Calculated properties

| compound | symmetry | case | theory | remark | result | measured |
|---|---|---|---|---|---|---|
| AlBN2 | P-4m2 | - | DFT-PBEsol | without LO-TO splitting | highest optical phonon frequency at Γ 1063 1/cm | - |
| MoO3 | P63 | biaxially strained by -1.2% in the (10-10) plane | HSE06+BSE | - | EB of the lowest-lying direct exciton 0.587 eV; first bright exciton energy EX 3.351 eV; real part of the complex refractive index at 589 nm with excitonic effects 2.643 | unstrained MoO3 (Pnma): refractive index = 2.3 |
| CdMgSe2 | Pmmn | - | DFT-r2SCAN | - | density 5.604 g cm⁻³; average nearest-neighbor distance 2.758 Å; lattice parameter a 3.953 Å; length of lattice vector b 5.576 Å; c lattice constant 7.923 Å; Se–neighbour distance averaged over the 6 closest atoms 2.795 Å | - |
| Ag2GaInSe4 | I-4 | - | DFT-r2SCAN | - | formation energy from the elements -0.54 eV/atom | - |